We ran r2SCAN meta-GGA on orthorhombic B6Cr2Nd (#71) and found that its shear modulus μ is 187 GPa and its Young's modulus (Y) is 429 GPa.
When CaTi4N5 (I4/m) is calculated with r2SCAN meta-GGA, the shear modulus μ is 175 GPa and the Young's modulus (Y) is 424 GPa.
We ran r2SCAN+rVV10 on rhombohedral InScSe2 (#166) and found that its shear modulus μ is 28 GPa and its Young's modulus (Y) is 71 GPa.
We ran r2SCAN meta-GGA on orthorhombic BrGd3O8Si2 (#46) and found that its shear modulus μ is 53 GPa and its Young's modulus (Y) is 137 GPa.
When monoclinic GeSe3Si (#12) is calculated with r2SCAN+D4, the shear modulus μ is 16 GPa and the Young's modulus (Y) is 38 GPa.
When hexagonal GdPbPd (#189) is calculated with r2SCAN meta-GGA, the shear modulus μ is 30 GPa and the Young's modulus (Y) is 80 GPa.
We ran r2SCAN meta-GGA on orthorhombic GaSiTi (#63) and found that its shear modulus μ is 90 GPa and its Young's modulus (Y) is 219 GPa.
When Zr3GaO (Pnma) is calculated with r2SCAN+rVV10, the shear modulus μ is 78 GPa and the Young's modulus (Y) is 199 GPa.
When hexagonal Al3MgY5 (#193) is calculated with r2SCAN meta-GGA, the shear modulus μ is 38 GPa and the Young's modulus (Y) is 92 GPa.
We ran r2SCAN meta-GGA on Al7RhRu8O32 (P-1) and found that its shear modulus μ is 113 GPa and its Young's modulus (Y) is 292 GPa.
When AuCd-type IrMo is calculated with DFT-LDA, the shear modulus μ is 200 GPa and the Young's modulus (Y) is 506 GPa.
We ran r2SCAN+U on cubic Co8NaNb8O48Sr15 (#216) and found that its shear modulus μ is 110 GPa and its Young's modulus (Y) is 275 GPa.